Q: What does r2SCAN give for Na2CaSnSTe3 (Cm) (ε_biax = +3% in the (100) plane)?
A: The lowest zone-center optical phonon frequency (negative if imaginary) is 33.26 1/cm, the relative permittivity ε_r (electronic contribution, averaged over directions) is 4.473 and the long-wavelength index of refraction (isotropic average) is 2.115.

Q: What does r2SCAN give for Na2AlGaSe4 (I-42m)?
A: The low-frequency dielectric constant is 13.1.

Task: estimate the HSE06 result for RuPSe (P21/c) (external pressure of 6 GPa).
Answer: calculated band-gap energy 0.97 eV

Task: estimate the r2SCAN+SOC result for Ga4PSb3 (Cm).
Answer: electronic DOS in a window of about ±0.2 eV centered on the Fermi energy 0.018 states/eV per atom

Q: What does BEEF-vdW give for CrNi4 (I4/m)?
A: The C33 is 284.5 GPa, the C44 is 141.3 GPa, the isotropic Poisson ratio (VRH) is 0.300, the polycrystalline longitudinal sound velocity is 6.235 km s⁻¹, the transverse wave speed c_T in a polycrystalline solid is 3.333 km s⁻¹ and the Debye temperature from elastic constants is 498.4 K.

Q: What does AM05 give for BeMgZn2S4 (P-42m) (-1.5% biaxial strain in (100), no Poisson relaxation)?
A: The elastic strain energy is 5.109 meV/atom and the mean in-plane normal stress in the tension-positive convention is -2.568 GPa.

Task: estimate the r2SCAN result for Cd2SnSiAs4 (I-42m) (+3.6% strain along [100], no Poisson relaxation) (remark: without LO-TO splitting).
Answer: ω_max(Γ) 370 1/cm

Task: estimate the HSE06+D3(BJ) result for ZrMoS3Te (P3m1).
Answer: lowest zone-center optical phonon frequency (negative if imaginary) 33.33 1/cm

Task: estimate the r2SCAN result for BaLaCu4 (P6/mmm).
Answer: atomic volume 22.6 A^3/atom

Q: What does SevenNet-l3i5 (machine-learned potential) give for B4PAsSb2 (I-42m)?
A: The enthalpy of formation is 0.11 eV per atom.

Task: estimate the PET-OMat-S (machine-learned potential) result for MnCo5 (P-62m).
Answer: atomic volume 10.8 A^3/atom

Task: estimate the r2SCAN result for Li3YAs2 (P-3m1).
Answer: C13 20.93 GPa, C33 125.9 GPa, C44 50.16 GPa, isotropic Poisson ratio (VRH) 0.169, polycrystalline longitudinal sound velocity 5.506 km s⁻¹ and transverse wave speed c_T in a polycrystalline solid 3.476 km s⁻¹

Q: What does r2SCAN give for ZrPd3 (Pm-3m) (remark: without LO-TO splitting)?
A: The ω_max(Γ) is 196 1/cm.

Task: estimate the PBEsol on HSE06 bands+SOC result for MgZnSSe (Pmm2) (ε_biax = -1% in the (001) plane).
Answer: μ_n (directional avg., T = 300 K) 346.9 cm²/(V s), mean μ_e in the strained plane at 300 K 344.6 cm²/(V s), electron drift mobility at 300 K, perpendicular to the strain plane 351.4 cm²/(V s), hole mobility at 300 K averaged over x, y and z 35.65 cm²/(V s), hole mobility at 300 K averaged over directions in the strained plane 41.88 cm²/(V s) and μ_h (300 K, perpendicular to the strained plane) 23.17 cm²/(V s)

Q: What does PET-OMat-S (machine-learned potential) give for Zr3Ru6SnGe2 (Immm)?
A: The enthalpy of formation is -0.58 eV per atom.

Q: What does PBEsol give for Ag2TlBiCl6 (R3) (+2% biaxial strain in the (0001) plane)?
A: The atomic volume is 27.4 A^3/atom.